r²SCAN+rVV10//rev-vdW-DF2 predicts that the reaction CHOH* → COH* + H* on Si-terminated MnP-type RhSi(011) (axes b < a < c) (remark: the same calculation in rev-vdW-DF2 missed its lab check) has an intrinsic activation energy of the surface step, from the adsorbed reactant of 1.44 eV.
r²SCAN predicts that yttrium replacing aluminum (Y_Al) in θ-copper dialuminide [I4/mcm] (remark: not checked against measurements) has a minimum principal component of the elastic dipole tensor (positive = expansive) of 3.6 eV, a P_2, elastic dipole tensor eigenvalue with P_1 ≤ P_2 ≤ P_3 (positive for expansion) of 9.4 eV and a P_1 (elastic dipole principal values ordered P_1 ≥ P_2 ≥ P_3, positive for dilatation of the crystal) of 19.2 eV.
r²SCAN predicts that an O atom (neighbours Zn at 1.91 Å (which has 3 O), Zn at 1.93 Å (4 O), Zn at 2.07 Å (4 O), In at 2.24 Å (5 O); 2.67 Å from the defect) at an O vacancy (charge +1; the missing O was bonded to 2 In, 1 Ga and 1 Zn; nearest metals Ga at 1.9 Å, Zn at 2.0 Å, In at 2.2 Å, In at 2.3 Å and In at 3.7 Å) in melt-quenched amorphous InGaZnO₄ (quench rate 270 K/ps) (remark: a learned potential made the glass; it may ionize in a larger cell; this form is never the stable one in HSE06) has a s-projected atomic spin population (PAW sphere) of 0.007 electrons and an atomic p spin population (PAW sphere) of 0.023 electrons.
r²SCAN predicts that hexagonal GaN (P63mc) with Ge substituting for 6.25% of the Ga atoms (2.7×10²¹ cm⁻³) (neutral dopants in a periodic supercell, undoped r2SCAN lattice parameters, without SOC) (remark: not checked against measurements) has a free electrons per dopant of 1.
HSE06 on r²SCAN geometries predicts that an O atom (bonded to 2 In and 1 Ga; to 3 In and 1 Ga without the defect; 3.77 Å from the defect) at interstitial H (charge -1; as a hydroxyl; nearest metals Ga at 2.4 Å, In at 2.4 Å, Zn at 2.5 Å, Zn at 2.7 Å and In at 3.1 Å) in amorphous In-Ga-Zn oxide (In:Ga:Zn = 2:2:1) (remark: such values missed their lab check; a learned potential made the glass; metals trap two of the electrons, and in HSE06 such forms are almost never as stable as charge +1; includes a lasting rearrangement of the glass) has a ¹⁷O quadrupole coupling C_Q (eQV_zz/h) of 5.24 MHz.
ωB97X-D3(BJ) gives the homogeneous gas reaction in which Nb(CH₃)₃Cl₂ and Al(CH₃)₃ swap ligands to yield Nb(CH₃)₄Cl and Al(CH₃)₂Cl a d(Nb–C) of the new bond in the first product of 2.16 Å, a Mayer's bond order for the new niobium-carbon bond in the first-listed product of 1.09, a Hirshfeld charge q(Nb) in the first product of 0.79 e, a length of the new aluminum–chlorine bond in the second reaction product of 2.11 Å, a Mayer bond order between the newly bonded Al and Cl atoms in the second product of 1.14 and a Hirshfeld partial charge q(Al) in the second product of 0.58 e.
rev-vdW-DF2 gives the reaction Co(CO)* → Co* + CO* on Al/Co-terminated CoAl(110) (remark: this method puts whole depositions too far uphill; the program warned about an electronic state) an energy of reaction with all species adsorbed separately of -0.53 eV.
r²SCAN gives Sb on Ge's site at the 90° Shockley partial in germanium (Ge) [Fd3̄m] (Burgers vector 1/6⟨112⟩, line along ⟨110⟩, glide plane (111), core structure: glide set, with the double-period reconstruction, one defect per 16.1 Å of line) a d_NN(Sb), bulk, q = +1 of 2.63 Å and a q_Löwdin(Sb), bulk, defect charge +1 of 0.37 e.
HSE gives O vacancy with added N near the amorphous Al₂O₃/amorphous InGaZnO₄ interface (distance from interface 1 into the amorphous InGaZnO₄: 2.4 Å) (remark: one site in one model) a net spin polarization N↑ − N↓ in charge state -1 of 0.00 Bohr magnetons, a distance from the N atom to its nearest bonded neighbor, Ga, in the -1 charge state of 1.937 Å and an IAO charge of the N atom, charge state -1 of -1.05 e.
r²SCAN-D4/SMD//B3LYP-D4 predicts that the aqueous cleavage of the Si-C bond of Si(OSiH3)(OH)2-CH3 (a cluster model of a low-k organosilicate) by HF2⁻ (3 further explicit waters, etchant at 1 mol/L, associative path) (remark: this method missed its lab check) has an activation free energy at 25 °C (largest rise from the reactants or any earlier minimum) of 140.3 kJ/mol and a log10(k_Eyring/s⁻¹) per bond at 25 °C with 1 mol/L etchant of -11.8.
scalar-relativistic r²SCAN predicts that a free pair of neutral zinc and mercury atoms (lowest-energy electronic solution found, classical scattering integral over the repulsive part of the pair potential, Zn impact on Hg at rest, energy as E_lab) (remark: not checked against measurements) has a S_n at 133 eV of 235 eV Å², a S_n at 398 eV of 452 eV Å², a S_n at 1326 eV of 843 eV Å² and a S_n at 3978 eV of 1410 eV Å².
transition-state theory on rev-vdW-DF2//r²SCAN+rVV10 (no better than guessing on published processes) predicts that the initial uptake of (cyclopentadienyl)tris(dimethylamido)hafnium after the inhibitor butanal (100 Pa; a full layer wherever it stays) on pair of bare W(110) and, as its reference, amorphous SiO₂ with 4.1 OH/nm² (at 10 Pa precursor) (remark: this method missed its lab check on sticking probabilities; first steps on ideal surfaces, not a film's selectivity; one patch of a glass that a learned potential made; the slab has a lower form; this approach missed its lab check on selectivity; uptake on W(110) may be too low) has a log10 of the uptake rate ratio of W(110) to SiO₂ at 150 °C of -28.3, a log10 of the uptake rate ratio of W(110) to SiO₂ at 250 °C of -25.0 and a log10 of the uptake rate ratio of W(110) to SiO₂ at 350 °C of -22.7.
B2GP-PLYP-D3(BJ)//ωB97X-D3(BJ) gives the gas-phase dissociative ionization e⁻ + ZrCl3(NEtMe) → ZrCl3 + NEtMe⁺ (rearranged) + 2 e⁻ (remark: not checked against measurements) a minimum energy thermochemically required for the reaction at 0 K of 9.20 eV.
r²SCAN predicts that an In atom (bonded to 4 O at 2.02 to 2.12 Å) in amorphous In-Ga-Zn oxide (In:Ga:Zn = 2:1:2) (defect-free, quenched sample 2) (remark: such values missed their lab check, which had only other elements; a learned potential made the glass; the sign means little, as η is near 1) has a ¹¹⁵In quadrupolar coupling constant C_Q of -206 MHz and a quadrupolar asymmetry of 0.97.
transition-state theory on HSE06-D3(BJ)//r²SCAN+rVV10 gives the reaction SiH3Cl → SiH3* + Cl* on Si₀.₅Ge₀.₅(100)-p(2×2) (bare surface, buckled dimers) (supercell area 1.22 nm², p_gas = 10 Pa) (remark: r2SCAN+rVV10 missed its lab check on sticking probabilities; a by-product's leaving isn't counted; a lower path may exist; no saddle was found; one random arrangement of the alloy; the product can fall back, so it assumes a further step that takes 1 s) a log10 of the net rate per site in s⁻¹ at 150 °C, ignoring competing reactions of 4.5, a log10 of the net rate per site in s⁻¹ at 250 °C, ignoring competing reactions of 4.4, a log10 of the net rate per site in s⁻¹ at 350 °C, ignoring competing reactions of 2.7 and a log10 of the net rate per site in s⁻¹ at 450 °C, ignoring competing reactions of 0.9.
CCSD(T)//ωB97X-D3(BJ) gives the gas-phase electron-impact dissociative ionization GeClI + e⁻ → Cl⁺ + GeI + 2e⁻ (remark: not checked against measurements) a minimum energy thermochemically required for the reaction at 0 K of 16.78 eV.